Computed values

| crystal | symmetry | system | functional | remark | result |
|---|---|---|---|---|---|
| GaTaN2 | P63/mmc | interstitial H | r2SCAN meta-GGA | - | volume that one added H atom takes up 4.5 Å³ |
| Sn₆InBiTe₈ | #160 | hydrogen interstitial | r2SCAN meta-GGA | - | volume that one added H atom takes up 21.3 Å³; change of the cell's net moment with one H atom added 0.00 μB |
| Ge₃Ir₂Te₃ | #148 | hydrogen interstitial | r2SCAN meta-GGA | - | volume that one added H atom takes up 5.7 Å³; change of the cell's net moment with one H atom added 0.00 μB |
| Al₂NdCeO₆ | #155 | hydrogen interstitial | r2SCAN+U | 4f moments left out | volume that one added H atom takes up 4.9 Å³; change of the cell's net moment with one H atom added 0.46 μB |
| LiSb₂Te₂ | #8 | hydrogen interstitial | r2SCAN+rVV10 | - | volume that one added H atom takes up 0.2 Å³; change of the cell's net moment with one H atom added 0.00 μB |
| Be₂GeSiAs₄ | #17 | hydrogen interstitial | r2SCAN+rVV10 | - | volume that one added H atom takes up 4.4 Å³; change of the cell's net moment with one H atom added 0.00 μB |
| ZrIn₇Lu₂₇N₃₅ | #146 | hydrogen interstitial | r2SCAN meta-GGA | - | volume that one added H atom takes up 2.7 Å³; change of the cell's net moment with one H atom added 0.00 μB |
| CaCeAlGeO6 | R3 | interstitial H | r2SCAN+U | - | volume that one added H atom takes up 7.7 Å³; change of the cell's net moment with one H atom added -3.98 μB |
| W₂AlLiN₄ | #58 | hydrogen interstitial | r2SCAN meta-GGA | - | volume that one added H atom takes up 2.6 Å³; change of the cell's net moment with one H atom added 0.00 μB |
| MoWBe₂N₄ | #31 | hydrogen interstitial | r2SCAN meta-GGA | - | volume that one added H atom takes up 3.3 Å³; change of the cell's net moment with one H atom added 0.00 μB |
| Sc₂Sr₃Si₃O₁₂ | #230 | hydrogen interstitial | r2SCAN meta-GGA | - | volume that one added H atom takes up 7.8 Å³; change of the cell's net moment with one H atom added 0.89 μB |
| In₄PbTe₃ | #140 | hydrogen interstitial | r2SCAN+rVV10 | in a cell of 16 atoms | volume that one added H atom takes up 23.9 Å³ |
| Ge₃N₄ | #220 | hydrogen interstitial | r2SCAN meta-GGA | in a cell of 28 atoms | volume that one added H atom takes up 8.9 Å³ |
| layered hexagonal MoMgN₂ | - | hydrogen interstitial | r2SCAN meta-GGA | - | volume that one added H atom takes up 4.3 Å³; change of the cell's net moment with one H atom added 0.00 μB |
| half-Heusler IrTaGe | - | hydrogen interstitial | r2SCAN meta-GGA | in a cell of 12 atoms | volume that one added H atom takes up 2.9 Å³ |
| CuMg2O3 | C2/m | interstitial H | r2SCAN meta-GGA | - | volume that one added H atom takes up 5.5 Å³; change of the cell's net moment with one H atom added 1 μB |
| VAl₂O₄ | #91 | hydrogen interstitial | r2SCAN+U | - | volume that one added H atom takes up 3.1 Å³; change of the cell's net moment with one H atom added 1 μB |
| orthorhombic SnZnN₂ | #33 | hydrogen interstitial | r2SCAN meta-GGA | in a cell of 16 atoms | volume that one added H atom takes up 10.9 Å³ |
| MoY₇Si₈O₂₈ | #1 | hydrogen interstitial | r2SCAN meta-GGA | - | volume that one added H atom takes up 8.8 Å³; change of the cell's net moment with one H atom added 1 μB |
| MgCa₃Te₄ | #65 | hydrogen interstitial | r2SCAN meta-GGA | - | volume that one added H atom takes up 4.4 Å³; change of the cell's net moment with one H atom added 0.00 μB |
| HfMgSi₂O₇ | #74 | hydrogen interstitial | r2SCAN meta-GGA | - | volume that one added H atom takes up 4.2 Å³; change of the cell's net moment with one H atom added 1 μB |
| wurtzite BP | #186 | hydrogen interstitial | r2SCAN+rVV10 | - | volume that one added H atom takes up 7.1 Å³; change of the cell's net moment with one H atom added 0.98 μB |
| c-Zr3N4 | I-43d | interstitial H | r2SCAN meta-GGA | - | volume that one added H atom takes up 3.1 Å³; change of the cell's net moment with one H atom added 0.00 μB |
| MoZnN₂ | #186 | hydrogen interstitial | r2SCAN meta-GGA | - | volume that one added H atom takes up 4.4 Å³; change of the cell's net moment with one H atom added 0.00 μB |
| cubic SnMg₂ | - | hydrogen interstitial | r2SCAN meta-GGA | - | volume that one added H atom takes up 3.3 Å³; change of the cell's net moment with one H atom added 0.00 μB |
| MgHfN2 | P3m1 | interstitial H | r2SCAN meta-GGA | - | volume that one added H atom takes up 2.1 Å³; change of the cell's net moment with one H atom added 0.00 μB |
| AlInBeSiN₄ | #7 | hydrogen interstitial | r2SCAN meta-GGA | - | volume that one added H atom takes up 10.1 Å³; change of the cell's net moment with one H atom added 0.00 μB |
| Ga₃Pt₄Ge₅ | #215 | hydrogen interstitial | r2SCAN meta-GGA | - | volume that one added H atom takes up 7.7 Å³; change of the cell's net moment with one H atom added 0.00 μB |
| SnAl₂ZnP₄ | #82 | hydrogen interstitial | r2SCAN meta-GGA | - | volume that one added H atom takes up 11.2 Å³; change of the cell's net moment with one H atom added 0.00 μB |